compound; symmetry; case; theory; remark; initial-state N 1s core-level shift (CLS) in binding energy vs. pristine bulk, mean over 4 atoms 2.1 Å from the defect centre [eV]; N 1s initial-state CLS (binding-energy scale, perfect-crystal reference) of one atom at a distance of 3.2 Å from the defect centre [eV]
wurtzite GaN; P6_3mc, No. 186; Pb-for-Ga substitution, defect charge of +1; r²SCAN; such values missed their lab check; 0.88; 0.55